Computed values

Calculations on one H atom captured by the N monovacancy in TaTiN2 in #141 (H next to 3 Ti and 3 Ta) with PBEsol on rescaled r2SCAN geometries (remark: not checked against measurements; the real crystal is probably full of vacancies, unlike this ideal one) yield an Eb of interstitial H to the vacancy (no ZPE, Eb > 0 for attraction) of 2.79 eV and a trapping energy of interstitial hydrogen at the vacancy (positive if trapping is favourable, including r2SCAN zero-point energy) of 2.89 eV.
With r2SCAN+rVV10 on rescaled r2SCAN geometries, we obtain for one H atom captured by the Si monovacancy in NbSi2 in #180 (H next to 1 Si and 1 Nb) (remark: not checked against measurements) an Eb of interstitial H to the vacancy (no ZPE, Eb > 0 for attraction) of 0.89 eV and a trapping energy of interstitial hydrogen at the vacancy (positive if trapping is favourable, including r2SCAN zero-point energy) of 0.90 eV.